{"compound": "CdI2-type NiO2", "system": "interstitial Cu atom", "method": "r²SCAN+rVV10 with HSE06 band edges", "remark": "further charges may be stable", "ZPL energy for hole capture by the +1 charge state [eV]": 1.29, "Franck–Condon relaxation energy on hole trapping by the +1 charge state [eV]": 0.16, "PL band maximum ħω_max for radiative capture of a VBM hole in charge state +1 [eV]": 1.14, "emission bandwidth at 300 K for hole capture by a center of charge +1 [eV]": 0.21}